Task: estimate the r2SCAN result for a (10-1)-oriented monoclinic cesium potassium yttrium hydride Cs2KYH6 surface (P21).
Answer: surface energy per unit area 0.24 J/m²

Task: estimate the r2SCAN result for the (110) surface of MgAl2SnN4 (P-421c) (remark: may be polar).
Answer: surface energy per unit area 2.16 J/m²

Q: What does r2SCAN give for a (211)-oriented orthorhombic lanthanum gallium oxide La4Ga6O15 surface (Ima2) (remark: perhaps lowered by a distortion)?
A: The surface energy per unit area is 1.29 J/m².

Q: What does r2SCAN give for the (10-11) surface of Al2WO6 (P-31m)?
A: The surface energy per unit area is 1.55 J/m².